First-principles data

- BiAu2Ag2In2Sb (space group Amm2): optB88-vdW (remark: doubtful: it includes the strain energy of another functional's geometry) energy of mixing from In2Au4BiSb and In2Ag4BiSb in the Amm2 structure 3.391 meV/atom